formula  symmetry  method  result
rhombohedral cesium hexachloroniobate(V)  R-3, No. 148  PET-MAD-S 1.6 (machine-learned potential)  volume 30 Å³/atom
tetragonal Al₂AuAg  P4mm, No. 99  optB88-vdW  computed band gap 0.0 eV
monoclinic Mo₂TaCN₂  Cm, No. 8  PET-OMat-S (machine-learned potential)  lowest optical phonon at the zone centre (negative if imaginary) 194.6 cm⁻¹
tetragonal Li₂Cs₂SSe  P4mm, No. 99  DFT (PBEsol)  bulk modulus 22 GPa